| Compound | System | Theory | Remark | Result |
|---|---|---|---|---|
| underdense amorphous InGaZnO4 of density 5.24 g/cm³ | Ga atom (with a share of the trapped electrons; neighbours O at 1.86, 1.89 and 1.97 Å; nearest metal Zn at 2.49 Å; 1.37 Å from the defect) at an O vacancy (charge 0; the missing O was bonded to 1 In, 1 Ga and 1 Zn; nearest metals Ga at 1.4 Å, Zn at 1.8 Å, In at 2.2 Å, Zn at 3.0 Å and In at 3.5 Å) | LAK on r²SCAN geometries | such values missed their lab check; a learned potential made the glass | C_Q(⁷¹Ga) -21.1 MHz; electric-field-gradient (EFG) asymmetry η 0.61 |
| Ga2O3 in the amorphous phase | Ga atom (bonded to 5 O; 2.89 Å from the defect) at interstitial H (charge -1; as a hydroxyl; nearest metals Ga at 2.4 Å, Ga at 2.6 Å, Ga at 2.7 Å, Ga at 2.8 Å and Ga at 2.9 Å) | HSE06 on r²SCAN geometries | such values missed their lab check; a learned potential made the glass; metals trap two of the electrons, and in HSE06 such forms are almost never as stable as charge +1; includes a lasting rearrangement of the glass | C_Q(⁷¹Ga) 13.9 MHz |